compound  symmetry  theory  remark  heat of formation [eV atom⁻¹]
Pt2Fe5Pd3  P2/m  HSE06  -  -0.45
ordered Pt$_{3}$Te$_{0.5}$Se$_{3.5}$  Cm, monoclinic  r²SCAN+rVV10  -  -0.38
titanium antimonide (Ti$_{7}$Sb)  I4/mmm, tetragonal  r2SCAN  -  -0.18
TiRu2Ni3Al4  P4mm  PBEsol  -  -0.67
intermetallic Co$_{2}$IrNi  P4/mmm, tetragonal  PBEsol  -  0.04
intermetallic RuPt$_{6}$Ni  P4/mmm, tetragonal  PBEsol  -  -0.02
B$_{7}$Bi$_{3}$As$_{2}$Sb$_{2}$  R3m, rhombohedral  PBEsol  -  0.52
NiSbSe$_{4}$  C2/m, monoclinic  HSE06  doubtful: it includes the strain energy of another functional's geometry  -0.12
NbAu2  P6/mmm  MACE-MPA-0 (machine-learned potential)  -  -0.12
barium copper oxide (BaCu$_{3}$O$_{4}$)  Cmmm, orthorhombic  PBEsol  -  -1.17
AuZrP2  P4/nmm  AM05  -  -0.64
HfW$_{4}$Se$_{5}$Te$_{5}$  P3m1, trigonal  HSE06  doubtful: it includes the strain energy of another functional's geometry  -0.22